Compound  Symmetry  System  Theory  Remark  Result
Si3Ge2Sn  I-4m2, no. 119  at 1 GPa  GGA-PBEsol  -  wavenumber of the lowest-lying optical phonon at the Brillouin zone centre (negative if imaginary) 60.07 cm^-1; average lattice thermal conductivity at 300 K 22.36 W m-1 K-1; κL perpendicular to c at 300 K 26.21 W m-1 K-1; isotropic average of the lattice thermal conductivity tensor at 300 K in the absence of isotopic disorder 24.57 W m-1 K-1
BaCuZnIn  R3m  -  r²SCAN  -  volume per atom 26.3 Å³/atom
BaSr2CaTa2O9  P-3m1, no. 164  -  r²SCAN  doubtful  hole eff. mass (directional harmonic avg.) 1.416 m0
BaMg2O3  Immm, no. 71  -0.75% biaxial strain in the (010) plane  rev-vdW-DF2  -  theoretical band-gap energy 3.23 eV
Ti6BAs2  P-62m, no. 189  -  GGA-PBEsol  -  volume per atom 14.4 Å³/atom
ScInPbBr6  P312  -  GGA-PBEsol  -  conduction-band effective mass 2.88 m0
RbAg2RhF6  R-3  -  LDA  doubtful: it includes the strain energy of another functional's geometry  ΔHf -1.63 eV atom⁻¹
WMoAl10  P312  -  PET-OMat-S (machine-learned potential)  -  G_Hill 100.8 GPa; Hill-averaged Young's modulus 244.8 GPa; c11 258.3 GPa; c12 73.92 GPa; c13 81.71 GPa; c33 296.6 GPa
In2N  R-3m, no. 166  -  rVV10  without LO-TO splitting  ω_max(Γ) 217 cm^-1
Mg3ZnS2Te2  C2, no. 5  -  r²SCAN  -  static k value 7.8
TaNbMn  Imma, no. 74  on the lattice of TaVMn  r²SCAN  -  mean distance to the closest neighbouring atom 2.542 Å; avg. NN distance at the Nb site (6 neighbors) 2.455 Å
RbNaBr2  P4/nmm  -  BEEF-vdW  -  hole eff. mass (directional harmonic avg.) 1.375 m0; frequency of the highest optical mode at Γ in the computed cell 265.8 cm^-1
Ag3BiSe4  P-43m, no. 215  -  GGA-PBEsol  -  theoretical band-gap energy 0.00 eV
NiAu2Zn  I-4m2, no. 119  -  HSE06  -  volume per atom 14.9 Å³/atom
InAl2NP2  Cm, no. 8  -  HSE06  -  transverse wave speed cT in a polycrystalline solid 3.831 km/s; elastic Debye temperature θD 485.2 K
NbRuSi  P4/nmm, no. 129  -  HSE06  -  wavenumber of the lowest-lying optical phonon at the Brillouin zone centre (negative if imaginary) 142.4 cm^-1
Cs2Rb4OTe2  C2/m, no. 12  -  r²SCANh  doubtful: it includes the strain energy of another functional's geometry  ΔH_mix relative to Cs6OTe2 (P-3m1) and Rb6OTe2 (P-3m1) 6.275 meV atom⁻¹
NaC2Se2  C2/m, no. 12  -  TASK  -  hole eff. mass (directional harmonic avg.) 0.421 m0
Sn3P4  P-43m, no. 215  -  LDA  -  ΔHf 0.05 eV atom⁻¹
YScIn2N4  P4mm, no. 99  +2% biaxial strain in the (001) plane  HSE06  without LO-TO splitting  ω_max(Γ) 660 cm^-1
HfNbRh6  P4/mmm, no. 123  -  r²SCAN  -  ΔHf -0.69 eV atom⁻¹
ScAl2N3  Immm, no. 71  -  PBEsol on HSE06 bands + SOC  -  isotropically averaged electron mobility μe at 300 K 310.4 cm²/Vs; hole mobility at 300 K averaged over x, y and z 232.9 cm²/Vs
Ir2RhAl3  Cmmm, no. 65  -  BLYP  -  ΔHf -1.01 eV atom⁻¹
BaSrAl4S4Se4  C222, no. 21  -  GGA-PBEsol  -  hole eff. mass (directional harmonic avg.) 0.795 m0; G_Hill 20.61 GPa; Hill-averaged Young's modulus 51.78 GPa; frequency of the highest optical mode at Γ in the computed cell 472.7 cm^-1; ΔH_mix relative to BaAl2S2Se2 (Cccm) and SrAl2S2Se2 (Cccm) 2.429 meV atom⁻¹; Poisson's ratio (Hill) 0.256